Q: What does DFT (PBEsol) give for Hg3PbS2Se2 in Fmm2, orthorhombic?
A: The calculated band gap is 0.71 eV.

Task: estimate the DFT (PBEsol) result for Bi2Zr3As in Cmcm, orthorhombic.
Answer: calculated band gap 0.00 eV

Task: estimate the DFT-LDA result for LiScBaTe3 in P2_1/m, monoclinic.
Answer: calculated band gap 0.52 eV

Task: estimate the hybrid DFT (HSE06) result for Ti2Nb3Se7Te3 in P3m1, trigonal.
Answer: calculated band gap 0.00 eV